At the PBEsol+DMFT level, Mo substituting for Al in B20 PtAl (space group P213) (1 in 16) shows a maximum long-time d-shell magnetic moment in the paramagnetic phase of 0.749 μB and a largest instantaneous d-shell magnetic moment of 1.938 μB.
At the LDA+U level, the (110) surface of VGeO4 (space group I41md) (8.9 Å film) shows an electron affinity χ of 5.83 eV.
At the EAM (force field) level, tetragonal Co2NiCu2 (space group I4mm) (remark: without LO-TO splitting) shows a highest Γ-point phonon frequency of 292 1/cm.
According to PBEsol, monoclinic ordered Ga0.6Al0.4P (space group C2) has a V/N of 20.3 Å³/atom.